DFT (r2SCAN) predicts that ZrSnGe [P4/nmm] has a net magnetic moment μ of 0.00 Bohr magnetons per atom.

DFT (r2SCAN) gives NiHf2S4 [C2/m] a net magnetic moment μ of 0.00 Bohr magnetons per atom.

HSEsol predicts that Al₃₁Bi₂Sb₁₅As₁₆ [P1] has a net magnetic moment μ of 0.00 Bohr magnetons per atom.

DFT (r2SCAN) predicts that Ba₂(SO₄)₂·H₂O [P2₁] has a net magnetic moment μ of 0.00 Bohr magnetons per atom.

DFT (r2SCAN) gives Sr₄Bi₂Se [I4̄2d] a net magnetic moment μ of 0.00 Bohr magnetons per atom.

DFT (r2SCAN) predicts that potassium fluoborate [Ia3̄d] has a net magnetic moment μ of 0.00 Bohr magnetons per atom.

r2SCAN+rVV10 predicts that Sr₅O₄ [R3̄m] has a net magnetic moment μ of 0.00 Bohr magnetons per atom.

r2SCAN+rVV10 predicts that rock-salt silver monoiodide has a net magnetic moment μ of 0.00 Bohr magnetons per atom.

DFT (r2SCAN) predicts that NaLi₅Ga₇AlSb₂Te₁₂ [P1] has a net magnetic moment μ of 0.00 Bohr magnetons per atom.

DFT (r2SCAN) gives Pb4Al6O13 [I-43m] a net magnetic moment μ of 0.00 Bohr magnetons per atom.

DFT (r2SCAN) gives Mg2ZnF6 [P42/mnm] a net magnetic moment μ of 0.00 Bohr magnetons per atom.

r2SCAN+rVV10 gives NaTa₆Nb₂Ge₈Sb₈ [P4/nmm] a net magnetic moment μ of 0.00 Bohr magnetons per atom.